Simulation summary

We ran r2SCAN meta-GGA on AgCu<sub>2</sub>MnSe<sub>4</sub> [I-42m, no. 121] and found that its square root of the c-axis mean-square displacement (MSD) of Se at 298 K is 0.151 Å and its r.m.s. amplitude of thermal vibration of Se transverse to the c-axis at T = 298 K is 0.143 Å.
When Rb3TlRu2O8 [P-3m1] is calculated with r2SCAN+SOC, the Ru orbital magnetic moment (spin quantization axis along c) is -0.048 Bohr magnetons and the orbital contribution to the Ru magnetic moment with spins oriented along the a axis is -0.045 Bohr magnetons.
We ran r2SCAN+SOC on Y<sub>2</sub>VZnN [P4/mmm, no. 123] and found that its Y orbital magnetic moment (spin quantization axis along c) is -0.001 Bohr magnetons and its orbital contribution to the Y magnetic moment with spins oriented along the a axis is -0.003 Bohr magnetons.
When Pd<sub>2</sub>PtCu<sub>5</sub> [I4/mmm, no. 139] is calculated with r2SCAN meta-GGA, the EFG asymmetry parameter η at the Pd site is 0.18, the electric field gradient V<sub>zz</sub> at Pt is 4.75 ×10²¹ V/m² and the EFG asymmetry parameter η at the Pt site is 0.00.